Computed values

neutral Ca atom interacting with a neutral Ta atom in vacuum, lowest electronic state found, relative to the separate atoms by scalar-relativistic PBE0 (remark: not checked against measurements) -> interaction energy (0.3 Å apart) 8330.7 eV, interaction energy (0.35 Å apart) 5555.7 eV, interaction energy (0.4 Å apart) 3812.9 eV, interaction energy (0.45 Å apart) 2663.5 eV, interaction energy (0.5 Å apart) 1904.8 eV, interaction energy (0.6 Å apart) 1046.5 eV
neutral Cu atom interacting with a neutral Tc atom in vacuum, lowest electronic state found, relative to the separate atoms by scalar-relativistic Hartree-Fock (remark: not checked against measurements) -> interaction energy (0.3 Å apart) 7975.1 eV, interaction energy (0.35 Å apart) 5365.1 eV, interaction energy (0.4 Å apart) 3714.9 eV, interaction energy (0.45 Å apart) 2650.2 eV, interaction energy (0.5 Å apart) 1949.2 eV, interaction energy (0.6 Å apart) 1038.2 eV